DFT results

Crystal & Symmetry & Method & Onset energy of strong light absorption (abs. coeff. 10/μm) [eV] & R(589 nm) [%] & n(589 nm) & Extinction coefficient κ (λ = 589 nm) & n(193 nm) & Extinction coefficient κ (λ = 193 nm) \\
\hline
Au2InAlSSe3 & P1 & r2SCAN & 2.813 & 25.83 & 3.067 & 0.019 & 1.874 & 1.901 \\